DFT results

We ran r²SCAN+rVV10 on a C atom (in C3H9Si; bonded to 3 H and Si; one of 3 alike) of the adsorbed product of the step O-H* + SiMe3Cl → O-SiMe3* + HCl on OH-terminated α-cristobalite SiO2(101) bearing 4.9 single Si–OH groups per square nanometer (coverage 0.61 × 10¹⁴ cm⁻²) (remark: the product may have lower forms) and found that its bond length d(C-H) is 1.09 Å, its bond length d(C-Si) is 1.86 Å and its z − z(top heavy atom of the adsorbate-free surface) is 1.6 Å.